Crystal  Case  Theory  Remark  Result
gaseous Zr(NMe2)3(OSiH3)⁺  doublet, cation of: tris(dimethylamido)(siloxo)zirconium  ωB97X-D3(BJ)  -  min. Zr-N distance (centre to ligand) 1.994 Å; max. central atom-ligand distance d(Zr-N) 2.252 Å; Zr-O internuclear distance 1.929 Å; min ∠N-Zr-N 99 deg; largest N–Zr–N bond angle 117 deg; smallest ∠(N–Zr–O) 104 deg
gaseous Zr(NHMe)(NMe2)3⁻  doublet, anion of: tris(dimethylamido)(methylamido)zirconium  ωB97X-D3(BJ)  the ion is at best metastable  min. Zr-N distance (centre to ligand) 2.114 Å; max. central atom-ligand distance d(Zr-N) 2.141 Å; min ∠N-Zr-N 96 deg; largest N–Zr–N bond angle 150 deg